Simulation summary

bare Mo(110) slab, recoil ejection of Mo from the surface, outermost Mo atom (10 Mo–Mo bonds to the surface) given a recoil energy of 8.041 eV along the outward normal, 0.84 nm² cell, 0 K, single trajectory; r2SCAN molecular dynamics; maximum force opposing ejection of the Mo atom: 2.94 eV/Å; upward displacement of the Mo atom at maximum force: 0.74 Å; angle between the flight direction and the surface normal as the Mo comes clear: 0 degrees; lateral kinetic energy of the Mo atom as it clears the surface: 0.00 eV; slab KE as Mo clears the surface: 0.21 eV; max atomic displacement (slab atoms, at the time of Mo escape): 0.15 Å